First-principles data

[GGA-PBEsol] (112̄0) FeCoPtNi surface (R3m), d_slab = 5.2 Å: surface energy per unit area = 2.33 J m⁻²
[GGA-PBEsol] (112̄0) SrRhO₆I surface (P312), d_slab = 10.4 Å: surface energy per unit area = 1.00 J m⁻²
[HSE] (100) BaPtGe₃ surface (I4mm), d_slab = 6.8 Å (remark: doubtful: it includes the strain energy of another functional's geometry): surface energy per unit area = 0.79 J m⁻²
[HISS] (112̄0) BaIrSbO₆ surface (P312), d_slab = 8.0 Å (remark: doubtful: the run may have ended in a false, metastable or unconverged electronic or spin state): surface energy per unit area = 1.09 J m⁻²
[GGA-PBEsol] (110) Ta₂W₂VC₅ surface (I4/mmm), d_slab = 6.5 Å: surface energy per unit area = 1.61 J m⁻²
[r²SCAN] (100) LaCN₂F surface (Cmcm), d_slab = 7.7 Å: surface energy per unit area = 0.71 J m⁻²
[HSE03] (001) LaIrZn surface (Pnma), d_slab = 12.3 Å (remark: doubtful: it includes the strain energy of another functional's geometry): surface energy per unit area = 1.15 J m⁻²
[vdW-DF] (112̄0) TaWN surface (P3m1), d_slab = 4.6 Å (remark: doubtful: it includes the strain energy of another functional's geometry): surface energy per unit area = 2.31 J m⁻²
[HISS+SOC] (100) SrAg₄ surface (I4/mmm), d_slab = 6.4 Å (remark: doubtful: it includes the strain energy of another functional's geometry): surface energy per unit area = 0.69 J m⁻²
[GGA-PBEsol] GeSiC (Cm), (010) surface, 8.3 Å film: surface energy per unit area = 1.22 J m⁻²
[PET-MAD-S 1.6 (machine-learned potential)] (112̄0) LuCuSi surface (P6₃/mmc), d_slab = 8.1 Å: surface energy per unit area = 1.80 J m⁻²
[HSE] Pd2NiTe4 (C2/m), (110) surface, 7.6 Å film (remark: doubtful: it includes the strain energy of another functional's geometry): surface energy per unit area = 0.30 J m⁻²
[HSEsol] (110) NbPd₃Zn₂ surface (P4/mmm), d_slab = 4.0 Å (remark: doubtful: it includes the strain energy of another functional's geometry): surface energy per unit area = 1.92 J m⁻²
[GGA-PBEsol] (100) W₃Al₈ surface (C2/m), d_slab = 8.9 Å: surface energy per unit area = 2.46 J m⁻²
[r²SCAN+D3(BJ)-ATM] Cu3O2F2 (P21/c), (010) surface, 12.0 Å film (remark: doubtful: it includes the strain energy of another functional's geometry): surface energy per unit area = 0.92 J m⁻²
[GGA-PBEsol] BaCa2Au2 (I4/mmm), (100) surface, 7.2 Å film: surface energy per unit area = 0.55 J m⁻²
[r²SCAN] (101̄0) GdPt₂In surface (P6₃/mmc), d_slab = 11.8 Å (remark: doubtful: it includes the strain energy of another functional's geometry): surface energy per unit area = 1.61 J m⁻²
[r²SCAN] (110) Ti₃NSe surface (Cmcm), d_slab = 12.2 Å: surface energy per unit area = 1.66 J m⁻²
[SevenNet-0 (machine-learned potential)] (100) CrCo₃ surface (I4/mmm), d_slab = 5.2 Å: surface energy per unit area = 2.17 J m⁻²
[SCAN+rVV10] (010) In₂Al₃Sb₅ surface (Imm2), d_slab = 11.1 Å (remark: doubtful: it includes the strain energy of another functional's geometry): surface energy per unit area = 0.58 J m⁻²
[GGA-PBEsol] AgNiS2 (P63/mmc), (11-20) surface, 5.0 Å film: surface energy per unit area = 0.61 J m⁻²
[r²SCAN] (100) In₄AlPSb₄ surface (Imm2), d_slab = 6.7 Å: surface energy per unit area = 0.50 J m⁻²
[GGA-PBEsol] Ru (ruthenium metal), (101̄1) slab, d_slab = 6.1 Å: surface energy per unit area = 3.41 J m⁻²
[SG4] (112̄0) Y₂BiTe surface (R3̄m), d_slab = 10.9 Å (remark: doubtful: it includes the strain energy of another functional's geometry): surface energy per unit area = 0.91 J m⁻²
[PET-OMAD-S+D3(BJ) (machine-learned potential)] (100) NaAg₂Cl₃ surface (I4/mmm), d_slab = 9.7 Å: surface energy per unit area = 0.62 J m⁻²
[r²SCAN] (110) Pd₄Au₄Bi surface (I4/mmm), d_slab = 12.3 Å: surface energy per unit area = 1.20 J m⁻²
[PET-OMat-S (machine-learned potential)] (100) Ga₂AlNP₂ surface (I4̄m2), d_slab = 5.5 Å: surface energy per unit area = 0.89 J m⁻²
[GGA-PBEsol] (0001) MgCoO₃ surface (R3̄), d_slab = 9.0 Å: surface energy per unit area = 0.80 J m⁻²
[GGA-PBEsol] Fe2PdNi6 (C2/m), (001) surface, 14.3 Å film: surface energy per unit area = 2.94 J m⁻²
[HSE] (112̄0) MgZr₂N surface (R3m), d_slab = 9.8 Å (remark: doubtful: it includes the strain energy of another functional's geometry): surface energy per unit area = 1.69 J m⁻²
[GGA-PBEsol] (110) MnFeAs surface (F4̄3m), d_slab = 5.7 Å (remark: doubtful): surface energy per unit area = 1.92 J m⁻²
[r²SCAN+SOC] (101) HfTi₂Al₄ surface (I4/mmm), d_slab = 12.4 Å: surface energy per unit area = 1.85 J m⁻²